Crystal; Symmetry; Method; Heat of formation [eV atom⁻¹]
BiSiS3; R-3; rev-vdW-DF2; -0.51